Computed values

- SiBr2 insertion into H3Ge-NH2: CCSD(T) at the basis limit binding energy of the complex 103.11 kJ/mol, insertion barrier -20.97 kJ/mol, reaction energy -223.30 kJ/mol
- oxygen on Rh_ML/Ir(111) exposed to 1000 L O2 at 250 K: PET-MAD (a learned potential) adsorption energy of the last O atoms -1.22 eV, mean O adsorption energy -2.38 eV
- single O hop via Si⁰-Si²⁺-O (Si(001)/SiO2 interface, model B, entry #35, r(Si-Si) = 2.42 Å, θ(Si-O-Si) = 145°, q = +1): HSE06 formation energy relative to the atom in crystalline Si and a host with the same charge -1.59 eV, energy change in the hop 5.98 eV, migration barrier 6.69 eV
- N hopping along Ge(for Si²⁺)-B(for O)-Si⁴⁺ at a Si(001)/SiO2 interface, model B (across 26: Si-O-Si 153°) at +7.7% strain: HSE06 energy change in the hop -0.748 eV, migration barrier 2.18 eV
- As hopping along Ge(for Si⁰)-Si²⁺-O at a Si(001)/SiO2 interface, model A (entry 32: Si-Si 2.36 Å, Si-O-Si 142°) at -7.5% strain: PET-MAD (a learned potential) formation energy relative to the atom in crystalline Si 3.32 eV, energy change in the hop 0.760 eV
- Σ13(320) grain boundary in Mo with O in hole 1 and its roomy atom taken out and S for its tight atom: r²SCAN (our DFT code, on a learned potential's structure) specific resistance 1.148 fΩ m²
- a Σ3(111) grain boundary in Mo with O in hole 1: LDA (SIESTA, unrelaxed, basis: double-ζ polarised, transmission mesh ang: 130) specific resistance 0.7736 fΩ m²
- oxygen adsorbed on Re(0001) after dosing 300 L O2 at 600 K: PET-MAD (a learned potential) adsorption energy of the last O atoms -3.50 eV, mean O adsorption energy -4.47 eV
- thallium migrating through the Si⁰-Si³⁺-O linkage of a rough SiO2/Si(001) interface (entry 19, with Si-Si distance 2.35 Å and Si-O-Si bond angle 140°): PET-MAD (a learned potential) formation energy relative to the atom in crystalline Si 2.79 eV, migration barrier 1.72 eV
- Si/amorphous Ti0.50Si0.50 interface (sample 8) with Sb in place of Si at site 4 of layer 1 (neighboring atoms: 2 Ti and 2 Si): a tunnelling model on HSE06 + spin-orbit coupling log10 of the contact resistivity in Ω cm² -9.25
- Si hopping along Si¹⁺-Si³⁺-O at a Si(110)/SiO2 interface, model C (entry 55: Si-Si 2.40 Å, Si-O-Si 142°) at -8.0% strain: PET-MAD (a learned potential) formation energy relative to the atom in crystalline Si 3.95 eV, migration barrier 2.02 eV
- a (20-21) grain boundary in Ru with C for its tight atom: r²SCAN (our DFT code, on a learned potential's structure) specific resistance 0.7502 fΩ m²